DFT results

Al4Rh4Ir4CdMg3 [P-43m] was studied in SCAN (remark: doubtful), where its density of states within about 0.4 eV of the Fermi level equals 0.313 states/eV per atom.
LiFe3C [Pm-3m] was studied in DFT-PBEsol (remark: without LO-TO splitting), where its highest zone-center phonon equals 730 cm-1.
CuMoF6 [P63/mmc] was studied in TM, where its density of states within about 0.4 eV of the Fermi level equals 0.426 states/eV per atom, its spin polarisation near the Fermi level equals 86.31 % and its largest spin moment on one atom equals 0.821 μB.
Within DFT-HSE06, CdCu2GeSe2Te2 [C2] (-2.4% biaxial strain in the (010) plane) is found to have a volume of 25 Å³/atom.
ZrIn2C [P63/mmc] was studied in BEEF-vdW (remark: without LO-TO splitting), where its highest zone-center phonon equals 375 cm-1.
MnMgRb2F6 [P4/mmm] (+0.5% biaxial strain in the (001) plane) was studied in DFT-r2SCAN (remark: not the ground state), where its magnetic moment equals 0.5 μB/atom.
Within MACE-MPA-0 (machine-learned potential), BiAlMg2O6 [R3] (+1.6% biaxial strain in the (0001) plane) is found to have a volume of 11 Å³/atom.
SnCd4Te5 [R3m] was studied in DFT-PBEsol, where its electron effective mass equals 0.14 m_e.
Within DFT-r2SCAN, Co5WNb2 [Imm2] is found to have a density of 10.94 g/cm³, a mean distance to the nearest neighbour of 2.522 Å, a lattice constant a of 3.611 Å, a lattice constant b of 3.665 Å, a lattice constant c of 15.24 Å and a mean distance from the Co site to its 8 nearest neighbours of 2.568 Å.
CaSrNaKCl6 [R3] was studied in DFT-r2SCAN, where its volume equals 30 Å³/atom.
Within DFT-HSE06, Co2ZrHfB6 [C2/m] (remark: doubtful: it includes the strain energy of another functional's geometry) is found to have a formation energy of -0.6 eV/atom.
BeCa3Ge6 [Pm] was studied in r2SCAN-L (remark: doubtful: it includes the strain energy of another functional's geometry), where its formation energy equals -0.3 eV/atom.
AlZnCoBa [R3m] was studied in SevenNet-0 (machine-learned potential), where its bulk modulus equals 49 GPa.
Cu2ZnSiTe2Se2 [Fmm2] (at 8 GPa) was studied in DFT-r2SCAN, where its lattice constant a equals 7.967 Å, its lattice constant b equals 7.811 Å, its lattice constant c equals 11.08 Å, its density equals 6.106 g/cm³, its mean distance to the nearest neighbour equals 2.358 Å and its mean distance from the Te site to its 4 nearest neighbours equals 2.484 Å.
Within HSE06+D3, C4F6 [R-3m] (at 6 GPa) is found to have a calculated band gap of 7.4 eV.
Fe2P2O7 [C2/m] (+1% uniaxial strain along [010]) was studied in DFT-HSE06, where its lattice constant a equals 6.517 Å, its lattice constant b equals 8.062 Å, its lattice constant c equals 4.711 Å, its density equals 3.903 g/cm³, its mean distance to the nearest neighbour equals 1.614 Å and its shortest distance from O to its first shell of neighbours equals 1.516 Å.